orthorhombic BaSr2Al2Sn2 [Immm] by r²SCAN (remark: metallic, and in good metals electrons carry most of the heat) → electronic contribution to the thermal conductivity at 300 K (Wiedemann–Franz law) 9.0 W/(m K), B/G ratio 1.35, compressional wave velocity 4.20 km s⁻¹, transverse speed of sound 2.56 km s⁻¹, Debye-averaged speed of sound 2.83 km s⁻¹, characteristic Debye temperature Θ 262 K, minimum lattice contribution to the thermal conductivity 0.50 W/(m K)
monoclinic YCd4O(BO3)3 [Cm] by HSE06 → theoretical band gap 3.8 eV
VNi2P2 [P-3m1] by r²SCAN → interband ε2 at 3 eV 14, interband ε2 at 5 eV 8.2
PtSnTe [P213] by r²SCAN → atomic volume 23 Å3/atom
monoclinic Rb2CuPuBr6 [C2/m] by r²SCAN+rVV10 → heat of formation -1.6 eV atom⁻¹
PdPtCuIn [I-4m2] by r²SCAN → 5s-projected electron count per In site in the occupied bands 1.2, occupied In 5s band centre relative to EF -6.61 eV, 5p-projected electron count per In site in the occupied bands 2.2, occupied In 5p band centre relative to EF -4.10 eV
SrSbSe3 [P212121] by r²SCAN+rVV10 → 5s-projected electron count per Sb site in the occupied bands 1.9, normalized first moment of the occupied Sb 5s projected density of states about the VBM -8.61 eV, 5p-projected electron count per Sb site in the occupied bands 2.5, 4p-projected electron count per Se site in the occupied bands 4.7, normalized first moment of the occupied Se 4p projected density of states about the VBM -2.46 eV
rhombohedral LaRh2Sn [R-3m] by r²SCAN → real permittivity ε′ at 633 nm 1.9, imaginary part of the dielectric function at 633 nm 22
Zr6RuSn2 [P-62m] by r²SCAN → 4d-projected electron count per Zr site in the occupied bands 3.0, occupied Zr 4d band centre relative to EF -1.61 eV, 4d-projected electron count per Ru site in the occupied bands 7.3, occupied Ru 4d band centre relative to EF -2.68 eV, 5s-projected electron count per Sn site in the occupied bands 1.3, occupied Sn 5s band centre relative to EF -7.88 eV
tetragonal Nb5Sb4 [I4/m] by r²SCAN → DOS at EF 0.46 per eV per atom
Ti4InC2Te [P-6m2] by r²SCAN → D(EF) with spin-orbit interaction 0.29 per eV per atom
trigonal Y2ScAs3 [P-3m1] by r²SCAN → stiffness matrix element C11 157 GPa, stiffness matrix element C12 42.2 GPa, stiffness matrix element C13 53.7 GPa, stiffness matrix element C33 146 GPa, stiffness matrix element C44 69.0 GPa, stiffness matrix element C14 16.3 GPa